First-principles data

crystal  space group  functional  result
SrZn2GaGe  I4mm  PET-OMAD-S (machine-learned potential)  lowest ω_opt(Γ) (< 0 if imaginary) 56.72 cm⁻¹
intermetallic WCuNi2  I-4m2, #119  MACE-MPA-0 (machine-learned potential)  heat of formation 0.11 eV atom⁻¹